Relaxed structures from a DFT study of Li at the Σ5 (310)[001] symmetric tilt grain boundary in fcc Cu

They can include metastable forms and reference structures, such as a clean host or a free molecule. Learned potentials proposed many of the starting structures, and made any amorphous part.

A periodic cell (Cu159Li), relaxed in r2SCAN with the first 24 atoms held:
160
Lattice="7.1513 5.6536 0 -7.1513 5.6536 0 0 0 23.2678" pbc="T T T"
Cu 0.894 0.896 0
Cu -4.469 4.713 0
Cu -0.894 4.713 0
Cu 2.682 4.714 0
Cu -2.682 6.549 0
Cu 0.894 6.549 0
Cu 4.47 6.549 0
Cu -0.894 10.367 0
Cu -2.681 3.13 1.147
Cu 0.894 3.131 1.147
Cu -2.682 8.784 1.147
Cu 0.894 8.784 1.147
Cu -0.894 1.404 1.563
Cu -4.469 7.059 1.563
Cu -0.894 7.058 1.563
Cu 2.682 7.058 1.563
Cu -0.894 1.404 21.704
Cu -4.469 7.059 21.704
Cu -0.894 7.058 21.704
Cu 2.682 7.058 21.704
Cu -2.681 3.13 22.12
Cu 0.894 3.131 22.12
Cu -2.682 8.784 22.12
Cu 0.894 8.784 22.12
Cu -6.256 5.358 2.098
Cu -2.682 5.357 2.097
Cu 0.893 5.358 2.098
Cu 4.47 5.357 2.096
Cu -4.469 3.697 2.703
Cu -0.894 3.698 2.703
Cu 2.681 3.698 2.703
Cu -0.892 9.351 2.703
Cu 0.894 1.957 3.288
Cu -2.682 7.61 3.289
Cu 0.894 7.611 3.288
Cu 4.47 7.61 3.287
Cu -4.468 5.934 3.826
Cu -0.894 5.934 3.826
Cu 2.682 5.935 3.825
Cu 6.259 5.935 3.825
Cu -2.681 4.243 4.387
Cu 0.893 4.244 4.388
Cu 4.471 4.243 4.382
Cu 0.897 9.898 4.388
Cu -0.893 2.546 4.968
Cu 2.683 2.544 4.968
Cu -0.891 8.198 4.968
Cu 2.686 8.2 4.967
Cu 0.895 0.846 5.534
Cu -2.68 6.498 5.537
Cu 0.896 6.5 5.533
Cu 4.471 6.498 5.533
Cu -4.463 4.814 6.091
Cu -0.895 4.814 6.091
Cu 2.687 4.81 6.084
Cu -0.894 10.464 6.083
Cu -2.679 8.766 6.647
Cu -2.68 3.117 6.657
Cu 0.894 3.113 6.651
Cu 0.899 8.767 6.652
Cu -0.898 1.411 7.23
Cu -4.465 7.07 7.236
Cu -0.891 7.07 7.235
Cu 2.692 7.065 7.23
Cu -6.258 5.376 7.786
Cu -2.678 5.386 7.816
Cu 0.901 5.375 7.786
Cu 4.473 5.367 7.801
Cu -4.461 3.699 8.337
Cu -0.894 3.699 8.337
Cu 2.686 3.701 8.33
Cu -0.89 9.355 8.329
Cu 0.884 1.957 8.904
Cu -2.677 7.635 8.925
Cu 0.912 7.611 8.904
Cu 4.474 7.605 8.919
Cu 2.693 5.945 9.523
Cu 6.254 5.944 9.523
Cu -4.472 5.962 9.525
Cu -0.882 5.963 9.527
Cu 0.884 4.27 10.041
Cu 0.913 9.925 10.041
Cu -2.677 4.234 10.062
Cu 4.474 4.233 10.091
Cu -0.885 2.509 10.484
Cu 2.626 2.555 10.474
Cu -0.829 8.21 10.474
Cu 2.682 8.164 10.484
Cu 0.939 0.94 11.632
Cu -4.474 4.726 11.632
Cu -0.878 4.725 11.632
Cu 2.663 4.773 11.632
Cu 0.857 6.594 11.634
Cu 4.473 6.59 11.633
Li -2.675 6.653 11.632
Cu -0.865 10.428 11.632
Cu -0.884 2.51 12.783
Cu 2.628 2.556 12.794
Cu -0.829 8.211 12.794
Cu 2.682 8.164 12.784
Cu -2.676 4.233 13.201
Cu 4.475 4.233 13.173
Cu 0.885 4.271 13.223
Cu 0.914 9.924 13.223
Cu 2.693 5.944 13.743
Cu 6.255 5.944 13.744
Cu -4.472 5.961 13.74
Cu -0.883 5.961 13.74
Cu -2.676 7.635 14.341
Cu 4.475 7.605 14.345
Cu 0.886 1.958 14.361
Cu 0.913 7.611 14.361
Cu -4.461 3.699 14.93
Cu -0.894 3.7 14.929
Cu 2.686 3.702 14.938
Cu -0.89 9.355 14.938
Cu -2.678 5.386 15.45
Cu -6.256 5.375 15.479
Cu 0.902 5.376 15.479
Cu 4.473 5.368 15.464
Cu -0.897 1.412 16.036
Cu -4.465 7.069 16.03
Cu -0.891 7.069 16.03
Cu 2.693 7.065 16.035
Cu -2.678 3.117 16.61
Cu 0.895 3.113 16.615
Cu -2.678 8.767 16.619
Cu 0.9 8.767 16.614
Cu -4.464 4.814 17.176
Cu -0.895 4.814 17.176
Cu 2.687 4.811 17.184
Cu -0.894 10.464 17.184
Cu 0.896 0.846 17.732
Cu -2.678 6.497 17.728
Cu 0.897 6.499 17.732
Cu 4.473 6.498 17.733
Cu -0.894 2.546 18.299
Cu 2.683 2.544 18.299
Cu -0.892 8.198 18.299
Cu 2.686 8.199 18.299
Cu -2.68 4.244 18.88
Cu 0.894 4.244 18.879
Cu 4.471 4.244 18.885
Cu 0.897 9.898 18.879
Cu -4.468 5.934 19.441
Cu -0.893 5.934 19.441
Cu 2.682 5.935 19.443
Cu 6.259 5.935 19.442
Cu 0.895 1.957 19.979
Cu -2.68 7.61 19.977
Cu 0.895 7.611 19.978
Cu 4.471 7.61 19.979
Cu -4.469 3.697 20.564
Cu -0.894 3.697 20.565
Cu 2.681 3.697 20.564
Cu -0.893 9.351 20.564
Cu -6.256 5.358 21.169
Cu -2.68 5.358 21.169
Cu 0.895 5.359 21.169
Cu 4.471 5.358 21.17

A periodic cell (Cu159Li), relaxed in r2SCAN with the first 24 atoms held:
160
Lattice="7.1513 5.6536 0 -7.1513 5.6536 0 0 0 23.2678" pbc="T T T"
Cu 0.894 0.896 0
Cu -4.469 4.713 0
Cu -0.894 4.713 0
Cu 2.682 4.714 0
Cu -2.682 6.549 0
Cu 0.894 6.549 0
Cu 4.47 6.549 0
Cu -0.894 10.367 0
Cu -2.681 3.13 1.147
Cu 0.894 3.131 1.147
Cu -2.682 8.784 1.147
Cu 0.894 8.784 1.147
Cu -0.894 1.404 1.563
Cu -4.469 7.059 1.563
Cu -0.894 7.058 1.563
Cu 2.682 7.058 1.563
Cu -0.894 1.404 21.704
Cu -4.469 7.059 21.704
Cu -0.894 7.058 21.704
Cu 2.682 7.058 21.704
Cu -2.681 3.13 22.12
Cu 0.894 3.131 22.12
Cu -2.682 8.784 22.12
Cu 0.894 8.784 22.12
Cu -6.258 5.356 2.098
Cu -2.681 5.356 2.098
Cu 0.895 5.356 2.098
Cu 4.469 5.355 2.099
Cu -4.469 3.695 2.705
Cu -0.893 3.695 2.705
Cu 2.683 3.694 2.706
Cu -0.894 9.348 2.705
Cu 0.895 1.954 3.289
Cu -2.681 7.606 3.288
Cu 0.894 7.607 3.289
Cu 4.47 7.607 3.285
Cu -4.468 5.931 3.826
Cu -0.892 5.931 3.828
Cu 2.683 5.929 3.828
Cu 6.259 5.929 3.828
Cu -2.68 4.239 4.389
Cu 0.896 4.239 4.389
Cu 4.471 4.234 4.392
Cu 0.895 9.892 4.389
Cu -0.894 2.538 4.967
Cu 2.686 2.539 4.972
Cu -0.894 8.193 4.972
Cu 2.687 8.192 4.968
Cu 0.895 0.839 5.537
Cu -2.68 6.495 5.536
Cu 0.897 6.492 5.536
Cu 4.471 6.49 5.529
Cu -4.464 4.805 6.09
Cu -0.893 4.805 6.09
Cu 2.688 4.801 6.094
Cu -0.893 10.455 6.093
Cu 0.891 3.104 6.648
Cu 0.902 8.758 6.647
Cu -2.68 3.099 6.657
Cu -2.679 8.759 6.677
Cu -0.899 1.402 7.233
Cu -4.462 7.061 7.237
Cu -0.894 7.061 7.237
Cu 2.694 7.056 7.233
Cu -6.253 5.365 7.793
Cu -2.677 5.36 7.795
Cu 0.897 5.365 7.793
Cu 4.472 5.363 7.806
Cu -4.458 3.687 8.339
Cu -0.896 3.686 8.339
Cu 2.688 3.689 8.344
Cu -0.891 9.344 8.344
Cu 0.89 1.956 8.894
Cu -2.677 7.591 8.942
Cu 0.907 7.61 8.894
Cu 4.473 7.586 8.94
Cu -4.467 5.94 9.518
Cu -0.887 5.94 9.518
Cu 2.671 5.945 9.522
Cu 6.276 5.946 9.522
Cu -2.677 4.238 10.069
Cu 0.901 4.245 10.052
Cu 0.897 9.901 10.052
Li 4.475 4.194 10.182
Cu -0.879 2.512 10.489
Cu 2.625 2.497 10.48
Cu -0.826 8.152 10.481
Cu 2.676 8.167 10.489
Cu -4.469 4.771 11.625
Cu -0.884 4.77 11.625
Cu 2.64 4.793 11.64
Cu -2.676 6.632 11.583
Cu -0.842 10.449 11.64
Cu 0.904 0.963 11.687
Cu 0.894 6.616 11.686
Cu 4.474 6.618 11.671
Cu -0.892 2.547 12.785
Cu 2.711 2.565 12.771
Cu -0.912 8.219 12.771
Cu 2.691 8.202 12.785
Cu -2.676 4.272 13.191
Cu 0.887 4.263 13.218
Cu 4.475 4.298 13.182
Cu 0.912 9.918 13.217
Cu -4.459 5.977 13.723
Cu -0.895 5.976 13.723
Cu 2.684 5.973 13.741
Cu 6.264 5.973 13.742
Cu 0.909 1.976 14.332
Cu -2.676 7.639 14.343
Cu 0.89 7.63 14.331
Cu 4.475 7.633 14.346
Cu -4.46 3.717 14.93
Cu -0.895 3.717 14.93
Cu 2.69 3.718 14.926
Cu -0.893 9.372 14.926
Cu -6.25 5.393 15.464
Cu -2.677 5.394 15.458
Cu 0.895 5.393 15.464
Cu 4.474 5.393 15.467
Cu -0.887 1.429 16.026
Cu -4.464 7.082 16.024
Cu -0.891 7.082 16.024
Cu 2.683 7.083 16.026
Cu -2.678 3.126 16.611
Cu 0.898 3.125 16.605
Cu -2.678 8.78 16.609
Cu 0.897 8.779 16.604
Cu -4.465 4.824 17.175
Cu -0.893 4.824 17.175
Cu 2.683 4.825 17.175
Cu -0.89 10.478 17.175
Cu 0.899 0.856 17.727
Cu -2.679 6.509 17.727
Cu 0.896 6.509 17.727
Cu 4.473 6.511 17.728
Cu -0.891 2.554 18.296
Cu 2.684 2.554 18.295
Cu -0.892 8.208 18.295
Cu 2.682 8.208 18.296
Cu -2.68 4.251 18.877
Cu 0.895 4.251 18.875
Cu 4.471 4.252 18.876
Cu 0.896 9.905 18.875
Cu -4.468 5.941 19.439
Cu -0.893 5.941 19.439
Cu 2.683 5.941 19.438
Cu 6.259 5.941 19.438
Cu 0.896 1.962 19.976
Cu -2.68 7.616 19.976
Cu 0.895 7.616 19.976
Cu 4.471 7.615 19.976
Cu -4.47 3.701 20.563
Cu -0.894 3.7 20.563
Cu 2.682 3.701 20.562
Cu -0.893 9.354 20.563
Cu -6.256 5.36 21.167
Cu -2.68 5.36 21.167
Cu 0.895 5.36 21.167
Cu 4.471 5.36 21.167

A periodic cell (Cu159Li), relaxed in r2SCAN with the first 24 atoms held:
160
Lattice="7.1513 5.6536 0 -7.1513 5.6536 0 0 0 23.2678" pbc="T T T"
Cu 0.894 0.896 0
Cu -4.469 4.713 0
Cu -0.894 4.713 0
Cu 2.682 4.714 0
Cu -2.682 6.549 0
Cu 0.894 6.549 0
Cu 4.47 6.549 0
Cu -0.894 10.367 0
Cu -2.681 3.13 1.147
Cu 0.894 3.131 1.147
Cu -2.682 8.784 1.147
Cu 0.894 8.784 1.147
Cu -0.894 1.404 1.563
Cu -4.469 7.059 1.563
Cu -0.894 7.058 1.563
Cu 2.682 7.058 1.563
Cu -0.894 1.404 21.704
Cu -4.469 7.059 21.704
Cu -0.894 7.058 21.704
Cu 2.682 7.058 21.704
Cu -2.681 3.13 22.12
Cu 0.894 3.131 22.12
Cu -2.682 8.784 22.12
Cu 0.894 8.784 22.12
Cu -6.256 5.358 2.099
Cu -2.681 5.357 2.099
Cu 0.894 5.358 2.099
Cu 4.47 5.358 2.095
Cu -4.468 3.698 2.705
Cu -0.893 3.698 2.707
Cu 2.682 3.697 2.707
Cu -0.893 9.351 2.706
Cu 0.894 1.958 3.29
Cu -2.681 7.61 3.292
Cu 0.895 7.611 3.29
Cu 4.47 7.612 3.291
Cu -4.467 5.937 3.83
Cu -0.894 5.937 3.83
Cu 2.685 5.935 3.827
Cu 6.257 5.935 3.826
Cu -2.681 4.248 4.393
Cu 0.895 4.245 4.39
Cu 4.471 4.246 4.383
Cu 0.895 9.899 4.39
Cu -0.892 2.547 4.973
Cu 2.684 2.547 4.973
Cu -0.891 8.201 4.973
Cu 2.685 8.201 4.972
Cu 0.89 0.847 5.533
Cu 0.901 6.5 5.533
Cu 4.471 6.497 5.539
Cu -2.68 6.508 5.552
Cu -4.467 4.815 6.092
Cu -0.891 4.816 6.092
Cu 2.685 4.814 6.093
Cu -0.891 10.468 6.093
Cu -2.678 3.108 6.655
Cu 0.896 3.116 6.658
Cu -2.68 8.775 6.654
Cu 0.896 8.77 6.658
Cu -0.891 1.416 7.243
Cu -4.467 7.073 7.239
Cu -0.889 7.074 7.239
Cu 2.687 7.071 7.242
Cu -6.25 5.384 7.798
Cu -2.678 5.372 7.796
Cu 0.895 5.385 7.798
Cu 4.472 5.369 7.808
Cu -4.466 3.705 8.34
Cu -0.889 3.704 8.34
Cu 2.68 3.71 8.343
Cu -0.884 9.364 8.343
Cu 0.907 1.968 8.923
Cu 0.89 7.624 8.923
Cu 4.474 7.618 8.925
Li -2.677 7.598 8.957
Cu -4.495 5.948 9.532
Cu -0.857 5.95 9.534
Cu 2.68 5.962 9.533
Cu 6.267 5.961 9.533
Cu 0.906 4.247 10.073
Cu -2.676 4.286 10.056
Cu 4.474 4.274 10.071
Cu 0.892 9.902 10.074
Cu -0.895 2.534 10.484
Cu 2.68 2.527 10.491
Cu -0.882 8.183 10.492
Cu 2.692 8.189 10.484
Cu 0.896 0.944 11.635
Cu -4.461 4.768 11.632
Cu -0.89 4.767 11.632
Cu 2.693 4.767 11.633
Cu 0.901 6.599 11.636
Cu 4.473 6.616 11.645
Cu -0.894 10.421 11.633
Cu -2.676 6.597 11.687
Cu -0.882 2.531 12.779
Cu 2.695 2.528 12.783
Cu -0.896 8.182 12.784
Cu 2.682 8.185 12.779
Cu -2.675 4.25 13.2
Cu 0.902 4.254 13.194
Cu 4.475 4.258 13.203
Cu 0.898 9.909 13.194
Cu -4.465 5.953 13.739
Cu -0.889 5.953 13.738
Cu 2.684 5.957 13.733
Cu 6.264 5.956 13.734
Cu 0.903 1.963 14.339
Cu -2.676 7.616 14.348
Cu 0.897 7.617 14.339
Cu 4.475 7.616 14.336
Cu -4.466 3.701 14.926
Cu -0.888 3.701 14.926
Cu 2.686 3.704 14.926
Cu -0.889 9.357 14.926
Cu -6.253 5.378 15.464
Cu -2.677 5.377 15.464
Cu 0.898 5.378 15.463
Cu 4.474 5.379 15.464
Cu -0.889 1.415 16.025
Cu -4.466 7.069 16.029
Cu -0.889 7.069 16.028
Cu 2.686 7.069 16.025
Cu -2.678 3.113 16.606
Cu 0.898 3.114 16.608
Cu -2.678 8.769 16.609
Cu 0.898 8.768 16.608
Cu -4.467 4.812 17.174
Cu -0.891 4.813 17.175
Cu 2.684 4.814 17.175
Cu -0.891 10.467 17.175
Cu 0.897 0.846 17.728
Cu -2.678 6.5 17.728
Cu 0.897 6.5 17.727
Cu 4.473 6.5 17.727
Cu -0.892 2.545 18.294
Cu 2.684 2.546 18.296
Cu -0.892 8.2 18.296
Cu 2.684 8.199 18.294
Cu -2.68 4.244 18.876
Cu 0.895 4.244 18.876
Cu 4.472 4.245 18.877
Cu 0.896 9.898 18.876
Cu -4.468 5.935 19.439
Cu -0.892 5.935 19.439
Cu 2.683 5.935 19.439
Cu 6.259 5.935 19.439
Cu 0.895 1.957 19.976
Cu -2.68 7.611 19.976
Cu 0.895 7.611 19.976
Cu 4.471 7.611 19.976
Cu -4.469 3.697 20.562
Cu -0.894 3.697 20.562
Cu 2.682 3.697 20.562
Cu -0.893 9.351 20.563
Cu -6.256 5.358 21.168
Cu -2.681 5.358 21.167
Cu 0.895 5.359 21.167
Cu 4.471 5.358 21.168

A periodic cell (Cu159Li), relaxed in r2SCAN with the first 24 atoms held:
160
Lattice="7.1513 5.6536 0 -7.1513 5.6536 0 0 0 23.2678" pbc="T T T"
Cu 0.894 0.896 0
Cu -4.469 4.713 0
Cu -0.894 4.713 0
Cu 2.682 4.714 0
Cu -2.682 6.549 0
Cu 0.894 6.549 0
Cu 4.47 6.549 0
Cu -0.894 10.367 0
Cu -2.681 3.13 1.147
Cu 0.894 3.131 1.147
Cu -2.682 8.784 1.147
Cu 0.894 8.784 1.147
Cu -0.894 1.404 1.563
Cu -4.469 7.059 1.563
Cu -0.894 7.058 1.563
Cu 2.682 7.058 1.563
Cu -0.894 1.404 21.704
Cu -4.469 7.059 21.704
Cu -0.894 7.058 21.704
Cu 2.682 7.058 21.704
Cu -2.681 3.13 22.12
Cu 0.894 3.131 22.12
Cu -2.682 8.784 22.12
Cu 0.894 8.784 22.12
Cu -6.255 5.358 2.098
Cu -2.68 5.357 2.1
Cu 0.893 5.357 2.1
Cu 4.468 5.358 2.098
Cu -4.467 3.697 2.705
Cu -0.893 3.695 2.708
Cu 2.681 3.697 2.705
Cu -0.893 9.354 2.698
Cu 0.894 1.957 3.29
Cu -2.681 7.61 3.29
Cu 0.894 7.611 3.289
Cu 4.47 7.61 3.29
Cu -4.467 5.934 3.828
Cu -0.892 5.932 3.831
Cu 2.682 5.934 3.828
Cu 6.259 5.936 3.827
Cu -2.679 4.242 4.394
Cu 0.892 4.242 4.394
Cu 4.472 4.244 4.385
Cu 0.893 9.898 4.384
Cu -0.892 2.545 4.976
Cu 2.683 2.545 4.971
Cu -0.891 8.202 4.961
Cu 2.685 8.198 4.971
Cu 0.896 0.845 5.538
Cu -2.679 6.5 5.537
Cu 0.895 6.499 5.537
Cu 4.47 6.499 5.538
Cu -4.47 4.809 6.086
Cu -0.891 4.813 6.107
Cu 2.689 4.809 6.086
Cu -0.891 10.466 6.09
Cu -2.68 8.772 6.649
Cu 0.896 8.772 6.649
Cu -2.68 3.107 6.663
Cu 0.896 3.108 6.664
Cu -0.89 1.406 7.243
Cu -4.463 7.068 7.237
Cu -0.891 7.073 7.228
Cu 2.681 7.068 7.238
Cu -6.248 5.378 7.803
Cu -2.681 5.373 7.794
Cu 0.899 5.374 7.795
Cu 4.467 5.378 7.803
Cu -4.459 3.705 8.342
Cu -0.89 3.688 8.341
Cu 2.68 3.704 8.342
Cu -0.89 9.354 8.338
Cu 0.912 1.95 8.937
Cu -2.673 7.638 8.901
Cu 0.892 7.639 8.901
Cu 4.459 7.604 8.937
Cu -4.426 5.953 9.529
Cu 2.647 5.954 9.53
Cu 6.261 5.959 9.528
Li -0.889 5.958 9.56
Cu -2.685 4.219 10.078
Cu 0.907 4.219 10.078
Cu 4.472 4.272 10.066
Cu 0.9 9.925 10.065
Cu -0.889 2.534 10.483
Cu 2.726 2.516 10.492
Cu -0.889 8.204 10.485
Cu 2.646 8.17 10.492
Cu 0.908 0.956 11.62
Cu -0.887 4.75 11.64
Cu -4.461 4.768 11.632
Cu 2.683 4.769 11.632
Cu 4.464 6.609 11.618
Cu -0.889 10.443 11.637
Cu -2.678 6.599 11.704
Cu 0.899 6.602 11.705
Cu -0.888 2.519 12.78
Cu 2.675 2.537 12.786
Cu -0.889 8.19 12.775
Cu 2.7 8.19 12.786
Cu -2.676 4.259 13.201
Cu 0.9 4.26 13.202
Cu 4.473 4.258 13.195
Cu 0.901 9.911 13.195
Cu -4.471 5.959 13.737
Cu -0.89 5.962 13.729
Cu 2.691 5.959 13.738
Cu 6.262 5.953 13.745
Cu 0.896 1.966 14.345
Cu -2.679 7.622 14.339
Cu 0.902 7.621 14.339
Cu 4.479 7.619 14.344
Cu -4.465 3.705 14.929
Cu -0.89 3.705 14.925
Cu 2.686 3.705 14.929
Cu -0.89 9.355 14.924
Cu -6.253 5.379 15.466
Cu -2.676 5.382 15.463
Cu 0.897 5.382 15.463
Cu 4.474 5.379 15.466
Cu -0.89 1.417 16.031
Cu -4.466 7.071 16.028
Cu -0.89 7.071 16.025
Cu 2.686 7.071 16.027
Cu -2.678 3.116 16.609
Cu 0.897 3.117 16.609
Cu -2.678 8.768 16.608
Cu 0.897 8.769 16.608
Cu -4.467 4.815 17.176
Cu -0.891 4.815 17.175
Cu 2.683 4.815 17.176
Cu -0.891 10.467 17.176
Cu 0.897 0.848 17.729
Cu -2.679 6.501 17.727
Cu 0.897 6.501 17.727
Cu 4.472 6.501 17.729
Cu -0.892 2.547 18.297
Cu 2.684 2.547 18.296
Cu -0.892 8.199 18.295
Cu 2.683 8.2 18.295
Cu -2.68 4.245 18.877
Cu 0.895 4.246 18.877
Cu 4.471 4.245 18.876
Cu 0.896 9.899 18.876
Cu -4.468 5.936 19.44
Cu -0.893 5.936 19.44
Cu 2.683 5.936 19.439
Cu 6.259 5.936 19.439
Cu 0.895 1.958 19.977
Cu -2.68 7.612 19.976
Cu 0.895 7.612 19.976
Cu 4.471 7.612 19.977
Cu -4.469 3.697 20.562
Cu -0.894 3.698 20.563
Cu 2.682 3.697 20.562
Cu -0.893 9.351 20.562
Cu -6.256 5.359 21.167
Cu -2.681 5.358 21.168
Cu 0.896 5.359 21.168
Cu 4.471 5.358 21.167

A periodic cell (Cu159Li), relaxed in r2SCAN with the first 24 atoms held:
160
Lattice="7.1513 5.6536 0 -7.1513 5.6536 0 0 0 23.2678" pbc="T T T"
Cu 0.894 0.896 0
Cu -4.469 4.713 0
Cu -0.894 4.713 0
Cu 2.682 4.714 0
Cu -2.682 6.549 0
Cu 0.894 6.549 0
Cu 4.47 6.549 0
Cu -0.894 10.367 0
Cu -2.681 3.13 1.147
Cu 0.894 3.131 1.147
Cu -2.682 8.784 1.147
Cu 0.894 8.784 1.147
Cu -0.894 1.404 1.563
Cu -4.469 7.059 1.563
Cu -0.894 7.058 1.563
Cu 2.682 7.058 1.563
Cu -0.894 1.404 21.704
Cu -4.469 7.059 21.704
Cu -0.894 7.058 21.704
Cu 2.682 7.058 21.704
Cu -2.681 3.13 22.12
Cu 0.894 3.131 22.12
Cu -2.682 8.784 22.12
Cu 0.894 8.784 22.12
Cu -6.256 5.358 2.098
Cu -2.681 5.358 2.1
Cu 0.894 5.358 2.1
Cu 4.469 5.358 2.099
Cu -4.469 3.698 2.706
Cu -0.893 3.697 2.707
Cu 2.682 3.698 2.706
Cu -0.894 9.352 2.705
Cu 0.895 1.959 3.29
Cu -2.68 7.612 3.29
Cu 0.894 7.613 3.29
Cu 4.469 7.612 3.29
Cu -4.467 5.937 3.829
Cu -0.893 5.935 3.83
Cu 2.682 5.937 3.829
Cu 6.259 5.938 3.825
Cu -2.68 4.245 4.392
Cu 0.895 4.245 4.393
Cu 4.471 4.247 4.391
Cu 0.895 9.901 4.39
Cu -0.891 2.548 4.974
Cu 2.686 2.548 4.973
Cu -0.891 8.202 4.971
Cu 2.683 8.202 4.973
Cu 0.895 0.85 5.535
Cu -2.678 6.503 5.54
Cu 0.893 6.503 5.54
Cu 4.472 6.503 5.536
Cu -4.465 4.817 6.093
Cu -0.891 4.814 6.097
Cu 2.683 4.816 6.093
Cu -0.89 10.473 6.09
Cu -2.682 3.115 6.664
Cu 0.899 3.115 6.664
Cu -2.676 8.777 6.657
Cu 0.893 8.777 6.656
Cu -0.891 1.419 7.243
Cu -4.466 7.072 7.237
Cu -0.89 7.077 7.245
Cu 2.686 7.072 7.237
Cu -6.25 5.389 7.798
Cu -2.677 5.377 7.805
Cu 0.896 5.378 7.805
Cu 4.469 5.389 7.798
Cu -4.47 3.708 8.344
Cu -0.889 3.689 8.341
Cu 2.689 3.708 8.344
Cu -0.889 9.363 8.354
Cu 0.913 1.965 8.942
Cu -2.66 7.629 8.908
Cu 0.882 7.63 8.906
Cu 4.458 7.62 8.941
Cu -0.89 5.944 9.511
Cu -4.435 5.969 9.538
Cu 2.658 5.969 9.539
Cu 6.261 5.964 9.523
Cu 4.478 4.296 10.047
Cu 0.895 9.953 10.049
Cu -2.683 4.251 10.079
Cu 0.905 4.25 10.079
Cu -0.89 2.533 10.487
Cu 2.739 2.535 10.486
Li -0.884 8.169 10.531
Cu 2.633 8.189 10.486
Cu 0.918 0.97 11.615
Cu -4.487 4.748 11.633
Cu 2.712 4.748 11.633
Cu -0.889 4.786 11.624
Cu 4.454 6.626 11.617
Cu -0.89 10.469 11.633
Cu -2.726 6.554 11.715
Cu 0.948 6.553 11.721
Cu -0.888 2.53 12.779
Cu 2.685 2.527 12.783
Cu -0.89 8.189 12.792
Cu 2.689 8.181 12.783
Cu 4.492 4.245 13.193
Cu -2.678 4.252 13.192
Cu 0.902 4.252 13.192
Cu 0.883 9.899 13.191
Cu -4.48 5.947 13.736
Cu 2.7 5.947 13.736
Cu -0.89 5.958 13.726
Cu 6.262 5.959 13.75
Cu 0.897 1.964 14.342
Cu -2.681 7.609 14.336
Cu 0.903 7.61 14.335
Cu 4.477 7.618 14.341
Cu -4.468 3.701 14.924
Cu -0.889 3.705 14.923
Cu 2.688 3.701 14.924
Cu -0.889 9.357 14.936
Cu -6.254 5.376 15.465
Cu -2.678 5.376 15.46
Cu 0.899 5.376 15.461
Cu 4.475 5.376 15.465
Cu -0.89 1.418 16.031
Cu -4.467 7.067 16.026
Cu -0.89 7.065 16.024
Cu 2.686 7.067 16.025
Cu -2.679 3.114 16.607
Cu 0.898 3.114 16.608
Cu -2.678 8.764 16.605
Cu 0.897 8.763 16.605
Cu -4.468 4.812 17.174
Cu -0.892 4.812 17.174
Cu 2.685 4.811 17.174
Cu -0.891 10.467 17.179
Cu 0.897 0.845 17.728
Cu -2.679 6.498 17.727
Cu 0.897 6.498 17.727
Cu 4.472 6.5 17.728
Cu -0.892 2.546 18.296
Cu 2.684 2.544 18.295
Cu -0.892 8.197 18.294
Cu 2.683 8.198 18.295
Cu -2.681 4.243 18.876
Cu 0.895 4.243 18.876
Cu 4.471 4.242 18.875
Cu 0.895 9.896 18.876
Cu -4.469 5.934 19.439
Cu -0.893 5.934 19.438
Cu 2.683 5.934 19.439
Cu 6.259 5.935 19.44
Cu 0.895 1.957 19.976
Cu -2.681 7.61 19.976
Cu 0.895 7.61 19.976
Cu 4.47 7.611 19.976
Cu -4.469 3.696 20.562
Cu -0.894 3.697 20.562
Cu 2.682 3.696 20.561
Cu -0.894 9.35 20.562
Cu -6.256 5.358 21.167
Cu -2.681 5.358 21.167
Cu 0.895 5.358 21.167
Cu 4.471 5.358 21.166
